Compound; Symmetry; Case; Functional; Work function [eV]
HfTiCu; P4/nmm; (001) surface, 10.6 Å film; DFT-HSE06; 3.96